First-principles data

Sm₅Ir₃(111) surface (P4/ncc, tetragonal); r²SCAN; E_vac − EF 2.76 eV
Hf₂MoSi₂(211) surface (P4/mbm, tetragonal); r²SCAN; E_vac − EF 4.13 eV
Fe5Pd7 (C2/m), (40-1) surface; r²SCAN; E_vac − EF 4.56 eV
Hf₆ON(11-23) surface (R-3, rhombohedral); r²SCAN; E_vac − EF 3.90 eV
ScMgNi(010) surface (Cmcm, orthorhombic), nonmagnetic calculation; r²SCAN; E_vac − EF 3.50 eV
Pd2Ag2Al (I4/mmm), (001) surface; GGA-PBEsol; E_vac − EF 4.32 eV
Ta₃Al(211) surface (Pm-3n, cubic); r²SCAN; E_vac − EF 4.03 eV
Co₄Pt(231) surface (I4/m, tetragonal); r2SCAN+rVV10; E_vac − EF 4.74 eV
Sm₂C₂Te(10-1) surface (C2/m, monoclinic); r²SCAN; E_vac − EF 3.27 eV
Hf4NiGe4 (Pnma), (031) surface, no spin; GGA-PBEsol; E_vac − EF 4.15 eV
ScGa (Cmcm), (010) surface; r²SCAN; E_vac − EF 3.27 eV
LaNi₂Ga₅(121) surface (Immm, orthorhombic), nonmagnetic calculation; r²SCAN; E_vac − EF 4.09 eV
Y₂AsS(10-14) surface (R-3m, rhombohedral); r2SCAN+rVV10; E_vac − EF 2.79 eV
Ta₅P₆(11-20) surface (P6₃/mcm, hexagonal); r²SCAN; E_vac − EF 4.07 eV
Zr₃RuO(130) surface (Cmcm, orthorhombic); r²SCAN; E_vac − EF 3.91 eV
BaPd₃Ag₂(20-21) surface (P6/mmm, hexagonal); r²SCAN; E_vac − EF 3.64 eV
Ti₄Nb₃Mo₂(22-1) surface (P-1, triclinic); GGA-PBEsol; E_vac − EF 4.54 eV
Ti2WGa (Fm-3m), (331) surface; r²SCAN; E_vac − EF 4.26 eV
ScRhGe(210) surface (Pnma, orthorhombic); r2SCAN+rVV10; E_vac − EF 4.33 eV
BaAuGa(11-24) surface (P6₃/mmc, hexagonal); r²SCAN; E_vac − EF 2.82 eV
Ta₇Nb₈PtC₁₆(132) surface (P-1, triclinic); r²SCAN; E_vac − EF 3.84 eV
Cu₃TiSe₄(100) surface (P-43m, cubic); r²SCAN; E_vac − EF 5.13 eV
Rh₃Ge₄(211) surface (Pnma, orthorhombic); r²SCAN; E_vac − EF 4.67 eV
HfTi₂N₄(011) surface (Cmcm, orthorhombic); GGA-PBEsol; E_vac − EF 5.55 eV